Ru3HfSc2(101) surface (P4/mmm), 12.1 Å thick by HSE12 -> work function 3.4 eV
Ni3C(11-20) surface (P6322), 6.8 Å thick by r2SCAN -> mean distance to the nearest neighbour 1.831 Å, distance between the film's outermost nuclei 5.813 Å, shortest distance between two atoms 1.780 Å
Mo3Nb2Ti(010) surface (Cmm2), 11.3 Å thick by HSE06 -> computed band gap 0.0 eV
InPd (Pm-3m), Ti at the In position, 6.25% Ti doping by HSE06 -> density of states within about 0.4 eV of the Fermi level 0.354 states/eV per atom
CrCo5 (C2/m), (100) surface, 7.3 Å film by r2SCAN (remark: doubtful) -> surface energy 2.9 J/m2
TaW2B4 (Immm) by SevenNet-l3i5 (machine-learned potential) -> bulk modulus 328 GPa
MnPdAu4Ni6 (Pmm2) by MACE-MPA-0 (machine-learned potential) -> shear modulus (Hill average) 19.11 GPa, Young's modulus (Hill average) 55.06 GPa, highest zone-centre vibration of the computed cell 251.9 cm⁻¹, energy of mixing from MnPd5Ni6 and MnAu5Ni6 in the Pmm2 structure -5.573 meV/atom, Poisson's ratio (Hill average) 0.441, longitudinal speed of sound in a polycrystal 3.753 km/s
Cu2ScYO2Se2 (P4mm), neutral Cu antisite on the Se site (site 2 of 2), 32-site supercell by RS-DDH (remark: doubtful) -> net spin moment of the cell 0.250 μB, largest spin moment on one atom 0.014 μB
SrBi2O6 (P-31m), Nb substituting for Bi, 25% Nb by LDA -> computed widest gap near the Fermi level 1.397 eV, computed gap between filled and empty levels 1.397 eV; vs experimental value: undoped SrBi2O6 (PbSb2O6 type, P-31m): band gap = 1.93 eV
ordered Sc1.5In0.5N (P63/mmc), P at the N position, 25% P doping by LDA -> density of states within about 0.4 eV of the Fermi level 0.387 states/eV per atom
Ru5Cr (Amm2) by LDA -> density of states within about 0.4 eV of the Fermi level 0.955 states/eV per atom
MoO2Cl2 (Pmc21) by HISS+SOC -> computed smallest direct gap 3.669 eV
Pt3Pd3S11Cl (C2/m), middle pair by MACE-MPA-0 (machine-learned potential) (remark: doubtful: it includes the strain energy of another functional's geometry) -> interaction energy of the pair (negative for attraction) 0.222 eV
CoBr2 (P-3m1) by r2SCAN+rVV10 -> net magnetic moment 1.0 μB/atom
TiZr2Mg2(110) surface (I4/mmm), 8.5 Å thick by r2SCAN+D3(BJ)-ATM -> density of states within about 0.2 eV of the Fermi level 1.087 states/eV per atom
Al5AsTe2Se2 (Immm) by r2SCAN -> density of states within about 0.4 eV of the Fermi level 0.316 states/eV per atom, highest zone-centre vibration of the computed cell 271.7 cm⁻¹
SnGa4Pd3Ba2 (C222), La at the Ba position, 1 of 6 replaced by HSE06 -> density of states within about 0.4 eV of the Fermi level 0.442 states/eV per atom
Sn2GeSi3N8 (Cc) by r2SCAN (remark: doubtful: two programs disagree under PBEsol) -> formation energy -0.6 eV/atom
Ru3SrBa2O9 (R-3m) by PBEsol (remark: doubtful: the cell and its end members may not have kept one structure) -> energy of mixing from BaRuO3 and SrRuO3 in the R-3m structure 2.739 meV/atom
Mn6ZnGeN2 (P4/mmm), neutral Zn-on-Ge antisite, 40-atom cell, from the pure elements by r2SCAN -> formation energy -0.5 eV
blossite (V2Cu2O7) by r2SCAN (remark: not the ground state) -> net magnetic moment 0.2 μB/atom
Ga4In2PAs5 (P3m1), neutral Ga-site vacancy (site 4 of 4), 36-site supercell by PBEsol -> computed gap between filled and empty levels 0.000 eV
Nb6CN2(10-10) surface (P-31m), 4.6 Å thick by PET-OMat-S (machine-learned potential) -> surface energy 2.4 J/m2
Nb2PbLi5O8 (P2), small pair separation by HSE06 -> computed gap between filled and empty levels 0.000 eV, largest spin moment on one atom 0.000 μB
M-type TaGdO4 (C2/c), Re at the Ta position, 12.5% Re doping by HSE06 -> computed gap between filled and empty levels 2.525 eV, net spin moment of the cell 58 μB, largest spin moment on one atom 6.947 μB
AuAgN2O6 (P2) by LDA -> mean electron effective mass 0.78 m_e
powellite (MoCaO4), N at the O position, 12.5% N doping by vdW-DF -> net spin moment of the cell 1 μB, largest spin moment on one atom 0.639 μB
SnZrMoHfSe8 (P-1) by PET-OMat-S (machine-learned potential) (remark: doubtful: it includes the strain energy of another functional's geometry) -> energy of mixing from HfMoSn2Se8 and HfMoZr2Se8 in the C2/m structure 15.09 meV/atom
In7GaSe8 (Cm), sheet, 2 layers by LDA (remark: doubtful) -> ionization energy 5.7 eV
AsP3, Pb substituting for As in a sheet, 1 in 12 by HSE12s (remark: doubtful) -> ionization energy 5.7 eV
Zn4CdMgO6 (P3), Ga at the Zn position (site 1 of 2), 1 of 12 replaced by HSE06 -> computed widest gap near the Fermi level 2.314 eV, computed gap between filled and empty levels 0.000 eV
Os4YLa (F-43m) by HSE06 -> density of states within about 0.4 eV of the Fermi level 0.793 states/eV per atom